Computed values

PET-OMat-S (machine-learned potential) run on Zr4GeSSe9 [Cm] (remark: doubtful: it includes the strain energy of another functional's geometry) finished: formation energy = -1.1 eV per atom
MACE-MPA-0+D3(BJ) (machine-learned potential) run on AlCd2NaTe4 [No. 121] (remark: doubtful: it relaxed to a cell whose proportions differ from the given one's by over 8%) finished: formation energy = -0.5 eV per atom
DFT-r2SCAN run on HfZr4Zn [P4/mmm] finished: formation energy = -0.1 eV per atom
SCAN+rVV10 run on CaCl6Sn [No. 148] finished: formation energy = -1.7 eV per atom